Simulation summary

## Ca2SbBr in R-3m
DFT-HSE06 results
computed band gap: 1.5 eV

## inverse Heusler Mn2CoSi in F-43m
DFT-r2SCAN results
computed band gap: 0.0 eV

## AgGa2Te3I in Cm, monoclinic
r2SCAN+rVV10 results
computed band gap: 0.8 eV

## Ti2Rh5Al in Pbam
DFT-r2SCAN results
computed band gap: 0.0 eV

## chalcopyrite AgGaS2
DFT-HSE06 results
computed band gap: 2.3 eV
experimental value: band gap = 2.7 eV

## vacancy-ordered double perovskite Cs2TiBr6
DFT-HSE06 results
computed band gap: 2.7 eV
experimental value: band gap = 1.78 eV (indirect)

## LaRh5Si2 in I4/mmm, tetragonal
DFT-r2SCAN results
computed band gap: 0.0 eV

## AgGa2S3I in Cm, monoclinic
r2SCAN+rVV10 results
computed band gap: 1.5 eV

## chalcopyrite CuAlS2 in I-42d
DFT-HSE06 results
computed band gap: 3.2 eV
experimental value: band gap = 3.5 eV (chalcopyrite)